{"compound": "YSc2Pt9", "space_group": "P4/mmm", "system": "neutral Pt vacancy (site 4 of 4), 24-atom cell", "method": "r²SCAN", "mean outward shift of the defect site's first shell of neighbours [Å]": -0.023, "largest shift of a host atom [Å]": 0.123}
{"compound": "ordered Hf0.5Ti0.5I3", "space_group": "P-31m, no. 162", "system": "neutral iodine vacancy (V_I), calculated in a cell of 24 atoms", "method": "r²SCAN+rVV10", "mean outward shift of the defect site's first shell of neighbours [Å]": 0.381, "largest shift of a host atom [Å]": 0.477}
{"compound": "Hf3NbC4", "space_group": "Cmmm, no. 65", "system": "neutral carbon vacancy (V_C) (next to 5 Hf and 1 Nb), calculated in a cell of 32 atoms", "method": "r²SCAN", "mean outward shift of the defect site's first shell of neighbours [Å]": 0.087, "largest shift of a host atom [Å]": 0.139}
{"compound": "Pb5ZnS5Te", "space_group": "P1, no. 1", "system": "neutral sulfur vacancy (V_S) (site 1 of 5), calculated in a cell of 24 atoms", "method": "r²SCAN", "mean outward shift of the defect site's first shell of neighbours [Å]": -0.081, "largest shift of a host atom [Å]": 0.529}